| Compound | Space group | System | Method | Remark | Atomic p spin population ρp (PAW sphere) [electrons] |
|---|---|---|---|---|---|
| β-silicon nitride | - | niobium incorporated on the silicon sublattice (Nb(Si)), charge -1, spin 1, about Cs symmetry, nucleus: N with 2 Si at 1.69 Å and 1 Nb at 2.13 Å, 2.13 Å from the atom with the most spin | HSE06 | - | 0.006 |
| m-hafnium oxide | - | zirconium–scandium complex (Zr(Hf)–Sc(Hf)), charge 0, spin 1/2, about C1 symmetry, nucleus: O with 2 Hf at 2.14 to 2.23 Å and 1 Sc at 2.19 Å, with the most spin | HSE06 | - | 0.658 |
| h-BN | P63/mmc | Al on B's site next to N on B's site, at the measured lattice, charge -1, spin 1/2, about C1 symmetry, nucleus: N with 2 B at 1.41 to 1.42 Å and 1 Al at 1.80 Å, 3.6 Å from the atom with the most spin | HSE06 | this charge is never the stable one; a lower, rearranged state exists | 0.005 |
| monoclinic zirconia | - | tantalum–nitrogen complex (Ta(Zr)–N(O)), charge -1, spin 1/2, on the O site with 4 Zr at a mean 2.21 Å, about C1 symmetry, nucleus: N with 1 Ta at 2.11 Å and 3 Zr at 2.12 to 2.19 Å, part of the defect, 2.11 Å from the atom with the most spin | HSE06 | - | -0.009 |